Simulation summary

## B9Mg2V4 (space group R-3m, no. 166)
r²SCAN results
average volume per atom: 9 Å³ per atom

## AuS2Tl (space group P4bm, no. 100)
HSE results
magnetic moment per atom: 0.0 μ_B/atom

## Hf2LiS4 (space group Fd-3m, no. 227)
r2SCAN+rVV10 results
formation energy from the elements: -1.8 eV per atom

## Al4Cu3O12Y (space group Im-3, no. 204)
B3LYP results
calculated bandgap energy: 3.2 eV

## BiO6Y3 (space group R-3, no. 148)
r²SCAN results
optical dielectric constant: 4.41
min. optical phonon freq. (Γ point): 73 1/cm
highest zone-centre phonon wavenumber with the longitudinal-optical (LO) correction: 622 1/cm

## Cu3Al3Si5P8Se4 (space group I-4)
HSE results
formation energy from the elements: -0.5 eV per atom

## ThCu2Si2 (space group I4/mmm)
r²SCAN results
formation energy from the elements: -0.6 eV per atom

## WMo2Si (space group P42/mmc)
vdW-DF-cx results
ρ: 11.51 g/cm^3
signed distance to the hull of all other phases (positive above): 42 meV atom⁻¹
total DOS at the Fermi energy: 0.45 per eV per atom

## AsCsGeIrRu (space group Imm2, no. 44)
r²SCAN results
formation energy from the elements: -0.4 eV per atom

## C9RbTa9 (space group P4/mmm, no. 123)
r²SCAN results
average volume per atom: 13 Å³ per atom

## C32EuN32Ni8Zn7 (space group C2, no. 5)
HSE results
calculated bandgap energy: 2.1 eV

## Hg2In4S11SeSn2 (space group C2/m, no. 12), (11-2)-oriented surface
r2SCAN+rVV10 results
specific surface energy: 0.5 J/m^2

## Bi7K8Mg8Rh (space group P4mm, no. 99)
r2SCAN+rVV10 results
formation energy from the elements: -0.5 eV per atom

## P2Pd2Y (space group I4/mmm, no. 139)
r²SCAN results
average volume per atom: 16 Å³ per atom

## HfW2C2 (space group R-3m)
r²SCAN results
magnetic moment per atom: 0.0 μ_B/atom

## BiO3V (space group P21/c, no. 14)
r2SCAN+U results
maximum local moment m_max: 1.53 μ_B
magnetization: 0.00 T
energy of the lowest non-ferromagnetic order relative to the ferromagnetic state: -2 meV per magnetic atom